Calculated properties

When cubic perovskite CaTiO₃ is calculated with r²SCAN, the energy above hull is 66 meV/atom, the cohesive energy is 6.44 eV/atom and the density is 3.95 g/cm³. Experimentally, CaTiO3 (orthorhombic, Pnma) has a density of 4.1 g/cm³.
We ran HSE on Mn replacing Mg in Mg₂Al₂Se₅ (P3̄m1) and found that its transition level above valence band (+1/0) is 0.26 eV and its transition level below conduction band (+1/0) is 1.87 eV.
When a Sc-site vacancy in SrSc₂O₄ (Pnma) (4c position, (x, y, z) = (0.07, 0.25, 0.39), growth chemical potentials minimizing the defect's E_form) is calculated with r2SCAN with HSE06 band edges (remark: further charges may be stable), the formation energy with Fermi level at valence band top (charge +1) is 4.17 eV, the formation energy with Fermi level at valence band top (charge 0) is 5.29 eV, the formation energy with Fermi level at valence band top (charge -1) is 6.23 eV, the formation energy with Fermi level at valence band top (charge -2) is 6.99 eV and the formation energy with Fermi level at valence band top (charge -3) is 8.96 eV.
We ran r2SCAN with HSE06 band edges on an O-site vacancy in Ag₂ZnO₄ (I4₁/a) (remark: further charges may be stable; The perfect crystal gains by a distortion that a defect or a carrier set off in another calculation, so it is probably unstable at 0 K, and these numbers are for the undistorted form) and found that its zero phonon line (hole capture at charge 0) is 1.10 eV, its relaxation energy (hole capture at charge 0) is 0.25 eV, its mean phonon energy (hole capture at charge 0) is 21 meV, its classical barrier to nonradiative capture (hole capture at charge 0) is 0.73 eV, its emission peak if radiative (hole capture at charge 0) is 0.85 eV and its emission width at 300 K (hole capture at charge 0) is 0.27 eV.
When a (0001) slab of indium β-alumina (InAl₁₁O₁₇) (terminated by a half-occupied layer of InO over Al, from the bulk band edges) is calculated with r²SCAN, the electron affinity is 1.80 eV.
We ran r²SCAN on a (1 1 0) slab of Al₄C₂SeS (I4̄) (terminated by Al over CSe, from the bulk band edges) and found that its electron affinity is 4.07 eV.
When Zr replacing Hf neighboring the O self-interstitial in monoclinic HfO₂ is calculated with PBE0, the metastable transition level above valence band (+2/+1) is 1.29 eV and the metastable transition level above valence band (+1/0) is 1.25 eV.
We ran HSE on N replacing O neighboring F in an interstitial position in InGaZnO₄ (P2/m) (alloy with ordered site occupancy) (remark: N_O–F_i can rearrange into a lower defect; shallow levels aren't counted) and found that its lowest stable charge is -2 e.
When Te vacancy in Cd4TeSe2S (I-42m) is calculated with r2SCAN+rVV10 with HSE06 band edges (remark: further charges may be stable), the transition level above valence band (+2/0) is 0.99 eV and the transition level below conduction band (+2/0) is 0.56 eV.
We ran HSE on interstitial Bi in Bi2Al4O9 (Pbam) (remark: further charges may be stable) and found that its transition level above valence band (+3/+2) is 2.40 eV, its transition level below conduction band (+3/+2) is 1.69 eV, its transition level above valence band (+2/+1) is 2.69 eV and its transition level below conduction band (+2/+1) is 1.41 eV.
We ran r²SCAN on the (001) surface of Cr3Si4 (I4/mmm) (ending in Si over Cr) and found that its mean surface energy is 2.52 J/m² and its mean tensile surface stress averaged over directions is 1.9 N/m.
When a configurationally random alloy of Fe₀.₅Sn₀.₅Pt₃ (Pm3̄m) is calculated with r²SCAN, the formation energy is -0.33 eV per atom.
We ran r2SCAN+rVV10 on a (0 0 1) slab of Ba₁₀Bi₄O₃ (I4/mmm) (terminated by Ba₂O over Bi) and found that its work function is 3.03 eV.
When a (2 1 0) slab of zincblende MgS (terminated by a half-occupied layer of S over Mg, from the bulk band edges) is calculated with HSE, the ionization potential is 7.38 eV.
When a neutral Al-site vacancy in LaAl₃(BO₃)₄ (R32) (aluminum-rich environment) is calculated with r²SCAN, the formation energy is 13.32 eV.
We ran r²SCAN on the (211) surface of Mn (I-43m) (ending in 5 Mn (out of 6 Mn) over 2 Mn) and found that its work function is 3.94 eV. As measured, Mn (I-43m) has a work function of 3.8 eV (photoelectric).